Calculated properties

According to r²SCAN+U+rVV10, CuSi$_{2}$O$_{5}$ (space group C2/m) has a density ρ of 2.91 g/cm^3 and an energy above the lowest-energy combination of other phases of 66 meV per atom.
At the DFT-r2SCAN level, MoNi4P (space group Pmma) shows a density ρ of 8.85 g/cm^3, an energy above the lowest-energy combination of other phases of 56 meV per atom, an E$_{coh}$ per atom of 4.86 eV per atom and a density of states at the Fermi level of 0.93 per eV per atom.
According to DFT-r2SCAN, CaSn(CO$_{3}$)$_{2}$ (space group P2$_{1}$/c) has a density ρ of 3.31 g/cm^3, an energy above the lowest-energy combination of other phases of 92 meV per atom and an E$_{coh}$ per atom of 5.65 eV per atom.
At the DFT-r2SCAN level, Sr$_{2}$CoTeSe$_{5}$ (space group P2$_{1}$) shows a density ρ of 4.95 g/cm^3, an energy above the lowest-energy combination of other phases of 66 meV per atom, an E$_{coh}$ per atom of 3.69 eV per atom and a density of states at the Fermi level of 0.16 per eV per atom.
According to DFT-r2SCAN, Sr$_{3}$LaWN$_{5}$ (space group P2$_{1}$/c) has a density ρ of 5.96 g/cm^3 and an E$_{coh}$ per atom of 5.33 eV per atom.
According to DFT-r2SCAN, Ba3CaO4 (space group Amm2) has a density ρ of 5.34 g/cm^3, an energy above the lowest-energy combination of other phases of 103 meV per atom and an E$_{coh}$ per atom of 5.22 eV per atom.
According to DFT-r2SCAN, Co$_{2}$Ru$_{5}$ (space group R$\bar{3}$m) has a density ρ of 11.42 g/cm^3, an energy above the lowest-energy combination of other phases of 134 meV per atom, an E$_{coh}$ per atom of 5.71 eV per atom and a density of states at the Fermi level of 0.96 per eV per atom.
According to DFT-r2SCAN, Mg3IrO6 (space group P-31c) has a density ρ of 5.85 g/cm^3, an energy above the lowest-energy combination of other phases of 102 meV per atom and an E$_{coh}$ per atom of 4.92 eV per atom.